Within DFT-PBEsol, CuAl2-type iron digermanide (remark: in its own antiferromagnetic order) is found to have a net magnetic moment μ of 0.00 μ_B/atom.
monoclinic chromium difluoride (space group No. 14) was studied in DFT-PBEsol (remark: in its own antiferromagnetic order), where its net magnetic moment μ equals 0.00 μ_B/atom.
C14 NbMn₂ was studied in rVV10 (remark: in its own antiferromagnetic order), where its net magnetic moment μ equals 0.00 μ_B/atom.
MnSn2 (space group I4/mcm) was studied in PBE+D3 (remark: in its own antiferromagnetic order), where its net magnetic moment μ equals 0.00 μ_B/atom.
Within PBE+U, TbFeO3 (space group Pnma) (remark: in its own antiferromagnetic order; 4f moments left out) is found to have a net magnetic moment μ of 0.00 μ_B/atom.
tetragonal barium manganese arsenide (space group No. 139) was studied in optB86b-vdW (remark: in its own antiferromagnetic order), where its net magnetic moment μ equals 0.00 μ_B/atom.
triclinic La₄Cu₆MnS₁₀ (space group No. 2) was studied in vdW-DF-cx, where its net magnetic moment μ equals 0.24 μ_B/atom.
gamma-Ni₃₁Si₁₂ was studied in HSEsol, where its net magnetic moment μ equals 0.00 μ_B/atom.